At the r2SCAN+SOC level, CdNaK₂F₆ (I4/m) (remark: doubtful: the average over energy may be far from the value at the Fermi level itself, and can even change the other way) shows a mean density of states in a window of roughly ±0.4 eV centred on EF of 0.537 states/eV per atom.

According to r2SCAN, Ge₃Si₄C₃ (Cm) has a mean density of states in a window of roughly ±0.4 eV centred on EF of 0.091 states/eV per atom.

At the PBEsol level, ZrNb₈ (C2/m) shows a mean density of states in a window of roughly ±0.4 eV centred on EF of 1.396 states/eV per atom.

At the PBEsol level, Na_Al in AlCuPt₂ (P4/mmm) (substituted fraction x = 1/8) shows a mean density of states in a window of roughly ±0.4 eV centred on EF of 0.263 states/eV per atom.